DFT results

At the r2SCAN level, NH4LiBeF4 (space group Pna21) shows a powder d of 0.07 pm/V, a largest d with pump and harmonic polarised alike of 0.11 pm/V and a Miller ratio of 0.106 pm/V.
At the r2SCAN level, Ag5AuF4 (silver gold fluoride) (space group Cm) shows a powder d of 7.10 pm/V, a largest d with pump and harmonic polarised alike of 12.9 pm/V and a Miller ratio of 0.059 pm/V.
At the r2SCAN level, In3HfF7 (space group Cm) shows a powder d of 5.78 pm/V, a largest d with pump and harmonic polarised alike of 13.2 pm/V and a Miller ratio of 0.405 pm/V.
According to r2SCAN, MgZr(SO4)3 (space group R3c) has a powder d of 1.01 pm/V, a largest d with pump and harmonic polarised alike of 1.39 pm/V and a Miller ratio of 0.273 pm/V.
At the r2SCAN level, BaBPO5 (space group P3121) shows a powder d of 0.01 pm/V, a largest d with pump and harmonic polarised alike of 0.01 pm/V and a Miller ratio of 0.001 pm/V.
According to r2SCAN, V2MoO8 (space group Cm) has a powder d of 8.17 pm/V, a largest d with pump and harmonic polarised alike of 13.2 pm/V and a Miller ratio of 0.077 pm/V.
According to r2SCAN, CaBiO3 (calcium bismuth oxide) (space group R3) has a powder d of 10.1 pm/V, a largest d with pump and harmonic polarised alike of 13.5 pm/V and a Miller ratio of 0.201 pm/V.
According to r2SCAN, half-Heusler TbNiSb has a powder d of 175 pm/V, a largest d with pump and harmonic polarised alike of 239 pm/V, a refractive index of 4.116 and a Miller ratio of 0.043 pm/V.
At the r2SCAN level, ordered Mg0.2Cd0.8Se (space group R3m) shows a powder d of 20.4 pm/V, a largest d with pump and harmonic polarised alike of 28.5 pm/V and a Miller ratio of 0.168 pm/V.
According to r2SCAN, YSi3N5 (space group P212121) has a powder d of 0.98 pm/V, a largest d with pump and harmonic polarised alike of 1.34 pm/V and a Miller ratio of 0.018 pm/V.
At the r2SCAN level, La4Zr3O12 (lanthanum zirconium oxide) (space group P1) shows a powder d of 1.00 pm/V, a largest d with pump and harmonic polarised alike of 2.11 pm/V and a Miller ratio of 0.025 pm/V.
According to r2SCAN, Hf2(PO4)2(SO4) (space group Cc) has a powder d of 0.38 pm/V, a largest d with pump and harmonic polarised alike of 0.52 pm/V and a Miller ratio of 0.078 pm/V.
At the r2SCAN level, BiB2O4(OH) (space group P31) shows a powder d of 2.70 pm/V, a largest d with pump and harmonic polarised alike of 3.73 pm/V and a Miller ratio of 0.108 pm/V.
According to r2SCAN, ordered Mg0.2Cd0.8S (space group I-4) has a powder d of 8.90 pm/V, a largest d with pump and harmonic polarised alike of 12.2 pm/V and a Miller ratio of 0.135 pm/V.
At the r2SCAN level, SrGeSe2 (space group Pmc21) shows a powder d of 46.4 pm/V, a largest d with pump and harmonic polarised alike of 80.5 pm/V and a Miller ratio of 0.072 pm/V.
According to r2SCAN, La2Al2GeS8 (space group Cmc21) has a powder d of 3.10 pm/V, a largest d with pump and harmonic polarised alike of 5.94 pm/V and a Miller ratio of 0.026 pm/V.
At the r2SCAN level, AgTaO3 (silver tantalum oxide) (space group R3c) shows a powder d of 2.56 pm/V, a largest d with pump and harmonic polarised alike of 4.38 pm/V and a Miller ratio of 0.022 pm/V.
According to r2SCAN, Ag2GeSeS2 (space group Cmc21) has a powder d of 37.6 pm/V, a largest d with pump and harmonic polarised alike of 63.0 pm/V and a Miller ratio of 0.115 pm/V.
According to r2SCAN, SrCaNF (space group R3m) has a powder d of 8.06 pm/V, a largest d with pump and harmonic polarised alike of 12.1 pm/V and a Miller ratio of 0.257 pm/V.
At the r2SCAN level, HgBeTe2 (mercury beryllium telluride) (space group Pna21) shows a powder d of 56.7 pm/V, a largest d with pump and harmonic polarised alike of 120 pm/V and a Miller ratio of 0.103 pm/V.
According to r2SCAN, RbBrO3 (space group R3m) has a powder d of 1.98 pm/V, a largest d with pump and harmonic polarised alike of 2.56 pm/V and a Miller ratio of 0.380 pm/V.
At the r2SCAN level, tetragonal ADA (NH6AsO4) shows a powder d of 0.59 pm/V, a largest d with pump and harmonic polarised alike of 0.81 pm/V and a Miller ratio of 0.188 pm/V.
According to r2SCAN, Ag2WSe4 (space group I-42m) has a powder d of 36.8 pm/V, a largest d with pump and harmonic polarised alike of 50.2 pm/V and a Miller ratio of 0.177 pm/V.
At the r2SCAN level, Ba3SnO4 (barium tin oxide) (space group Pmn21) shows a powder d of 1.92 pm/V, a largest d with pump and harmonic polarised alike of 2.90 pm/V and a Miller ratio of 0.042 pm/V.